DFT results

TlFeBr3(0 0 1) surface (Pnma), 15.1 Å film by optPBE-vdW → highest spin moment of any atom 3.448 Bohr magnetons
chalcopyrite CuBSe2(1 1 0) surface, 7.4 Å film by PBEsol → E_surf 0.35 J/m^2
YMnRuC2 (I-4m2), neutral ruthenium vacancy, 25-atom cell by HSE12 → DOS within ~0.4 eV of EF 0.287 states/eV per atom, spin polarization around the Fermi energy -14.02 %, highest spin moment of any atom 2.805 Bohr magnetons
In3SnBi (C2/m), cadmium atom occupying an indium lattice site (next to 3 Bi, 6 In and 3 Sn), 1 in 18 by r²SCAN (remark: doubtful: it includes the strain energy of another functional's geometry) → substitution energy 0.35 eV